Calculated properties

TaNbN2 [Imm2] | GGA-PBEsol | unit cell dimension a: 2.885 Å | b lattice parameter: 2.887 Å | c: 10.22 Å
ordered Ge0.75Si0.25 [R-3m], Ge-site Bi (site 2 of 3), +1% (0001) biaxial strain ({111} of the parent cubic lattice), 1 out of 24 replaced | GGA-PBE | unit cell dimension a: 4.057 Å | c: 39.69 Å | average bond length at the dopant site (4 nearest neighbors): 2.721 Å | relative change in volume per atom: 1.427 %
CoNi2Cu3 [P3m1] | TPSS (remark: doubtful: it includes the strain energy of another functional's geometry) | formation energy per atom: 0.04 eV atom⁻¹
ordered GaAs0.75P0.25 [P-43m] | PBE+D3(BJ) | K_0: 73 GPa